* amorphous InGaZnO₄ generated with a cooling rate of 270 K/ps, H atom (neighbours Zn at 1.67 Å (which has 4 O), Zn at 1.71 Å (4 O); nearest O at 2.46 and 2.60 Å) at interstitial H (charge -1; as H on metal; nearest metals Zn at 1.7 Å, Zn at 1.7 Å, Zn at 2.4 Å, Zn at 2.5 Å and Zn at 3.0 Å): HSE06 on r2SCAN geometries (remark: such values missed their lab check, which had only other elements; a learned potential made the glass; usually not the lowest form at this charge; the sign means little, as η is near 1) nuclear quadrupole coupling constant C_Q of ²H -0.037 MHz, electric field gradient asymmetry parameter 0.91